Computed values

1. K3NpSn2Se6 in C2/m: HSE06 calculated band gap 0.00 eV
2. K2NaTlF6 in Fm-3m: HSE06 calculated band gap 5.70 eV
3. ZrTeSe in C2/m: HSE06 calculated band gap 0.18 eV
4. Ca3FeRhO6 in R-3c: GW (G0W0 from r²SCAN) calculated band gap 2.70 eV
5. CsNaNbCl6 in P-31c: HSE06 calculated band gap 1.61 eV
6. C18H10N2O in P-1: r²SCAN+rVV10 calculated band gap 1.99 eV
7. YNi4Pd in F-43m: r2SCAN calculated band gap 0.00 eV
8. UNiPN in P4/nmm: r2SCAN calculated band gap 0.00 eV
9. ZnNiVO(PO4)2 in Pnma: HSE06 calculated band gap 3.49 eV
10. Fe5Co6Ge in Immm: HSE06 calculated band gap 0.00 eV
11. Ag2Te3 in R-3m: HSE06 calculated band gap 0.00 eV
12. UFeGeN in P4/nmm: r2SCAN calculated band gap 0.00 eV
13. NaAuUS3 in Cmcm: r2SCAN calculated band gap 0.77 eV
14. MoCoAs2 in P63/mmc: r2SCAN calculated band gap 0.00 eV
15. C4H10CuN2O4 in C2/m: r²SCAN+rVV10 calculated band gap 1.80 eV
16. CsCaMnCl6 in C2: r²SCAN+U+rVV10 calculated band gap 0.86 eV